Crystal & Space group & System & Theory & Remark & Result \\
\hline
Heusler HfPd2Sn (110) & Fm-3m & 11.5 Å film & optB88-vdW & - & calculated band gap 0.00 eV \\
NiAs-type aluminum monophosphide & P63/mmc & - & GGA-PBEsol & - & electronic DOS in a window of about ±0.4 eV centered on the Fermi energy 0.203 states/eV per atom \\
Nb2O3 & C2/c & (110) surface, 8.8 Å film & HISS+SOC & - & calculated band gap 0.00 eV \\
Nb6Mo5Al & C2/m & - & SOGGA & - & electronic DOS in a window of about ±0.4 eV centered on the Fermi energy 0.643 states/eV per atom \\
In8As3Sb5 & P-1 & Te substituting for Sb (site 3 of 3), 20% Te & MVS & - & electronic DOS in a window of about ±0.4 eV centered on the Fermi energy 0.350 states/eV per atom \\
MnRhBi3 & C2/m & Mn-site Zn (10-fold site), 1 in 6 & r2SCAN meta-GGA & - & electronic DOS in a window of about ±0.4 eV centered on the Fermi energy 0.438 states/eV per atom; spin polarisation of the electronic states near the Fermi level 0.24 %; total magnetic moment per cell 20.63 Bohr magnetons; highest spin moment of any atom 4.337 Bohr magnetons \\
BaHf4S8 & R-3m & neutral vacancy on the S sublattice (site 2 of 2), 26-atom cell & HSE06 hybrid DFT & - & electronic DOS in a window of about ±0.4 eV centered on the Fermi energy 0.319 states/eV per atom \\
Ca2ScOsO6 & P21/c & - & HSE06 hybrid DFT & not the ground state & unit-cell edge length a 5.448 Å; cell length b 5.604 Å; c-axis lattice parameter 9.493 Å; mass per unit volume 5.744 g/cc; average nearest-neighbor distance 2.044 Å; lattice angle β of the conventional cell 124.9 degrees \\